| Crystal | Symmetry | Theory | Remark | Energy of mixing ΔE_mix (reference states: CaSn2Bi2 and CaSn2Sb2, both in space group Cmcm) [meV/atom] |
|---|---|---|---|---|
| monoclinic CaSn2BiSb | P21/m | BEEF-vdW | doubtful: it includes the strain energy of another functional's geometry | -3.665 |